Simulation summary

Calculations on GaIn₂Sb₃ (#119) with PET-OMat-S (machine-learned potential) yield an elastic stiffness c44 of 26.53 GPa, a Poisson's ratio (Hill) of 0.277, an empirical Vickers hardness estimate of 2.932 GPa, a polycrystalline longitudinal sound velocity of 3.429 km s⁻¹, a transverse acoustic velocity vT in polycrystalline form of 1.903 km s⁻¹ and an elastic-constant Debye temperature TD of 194.2 K.
Calculations on Al₂GaInN₄ (#166) (-1% [0001] uniaxial strain) with r²SCAN yield a strain averaged over the two transverse directions of 0.143 %.
With HSE06, we obtain for Zr2Sn (I4/mmm) an average volume per atom of 22.3 A^3/atom.
With PBEsol0, we obtain for ZnO (F-43m) (-1.2% uniaxial strain along [001]) a calculated Eg (direct) of 3.043 eV, a strain energy of 0.311 meV per atom and an applied uniaxial stress (σ > 0 for tension) of -0.706 GPa. Experimentally, unstrained ZnO (zinc blende, F-43m) has a band gap of 3.27 eV.
Calculations on GaCoBa₂ (#160) with PET-OMat-S (machine-learned potential) yield a formation energy per atom of -0.08 eV/atom.
Calculations on PdV₂BaO₈ (#147) with DD-RSH-CAM yield a calculated Eg (direct) of 4.588 eV.
Calculations on Lu₂AsTe (#160) with r²SCAN yield an electron-phonon resistivity at 300 K of 46.9 micro-ohm cm.
Calculations on AlHf₂Si₂ (#71) ((010) biaxial strain, ε∥ = +1.6%, ε⊥ = 0) with PET-MAD-S 1.6 (machine-learned potential) (remark: without LO-TO splitting) yield a highest-frequency Γ mode without LO–TO splitting of 442 cm-1.
Calculations on Be2SnSiP4 (I-4) with PET-OMat-S (machine-learned potential) (remark: without LO-TO splitting) yield a highest-frequency Γ mode without LO–TO splitting of 602 cm-1.
With PBEsol, we obtain for TaIrCu (Cmcm) an elastic-constant Debye temperature TD of 329.7 K.
Calculations on magnesium ditantalate (#136) (-0.8% [110] uniaxial strain) with r²SCAN yield a softest optical mode frequency at q = 0 (negative if unstable) of 16.03 cm-1.
Calculations on germanium ditelluride (#43) ((001) biaxial strain, ε∥ = +3%, ε⊥ = 0) with PBEsol yield a calculated Eg (direct) of 0.600 eV.
With TM, we obtain for HfZrTi2N2 (Pm) a N(E) within ~0.2 eV of EF of 0.463 states/eV per atom.
With PBEsol, we obtain for TaNbCo6Al4 (I4/mmm) (-0.75% biaxial strain in the (001) plane) an average volume per atom of 11.9 A^3/atom.
Calculations on Cu2ZnPbSe4 (I-4) (at 4 GPa) with r2SCAN-L yield a N(E) within ~0.2 eV of EF of 0.246 states/eV per atom.
Calculations on InSeO₃F (#11) with r2SCAN+D3(BJ)-ATM yield an average volume per atom of 14.9 A^3/atom.